First-principles data

| crystal | symmetry | method | shear modulus [GPa] | Young's modulus [GPa] |
|---|---|---|---|---|
| L21 Cu$_{2}$HfAl | - | r²SCAN+rVV10 | 61 | 161 |
| Sr$_{2}$AgO$_{2}$Cl | R$\bar{3}$m | r²SCAN+rVV10 | 18 | 50 |
| L21 ScAu$_{2}$In | - | GGA-PBEsol | 27 | 75 |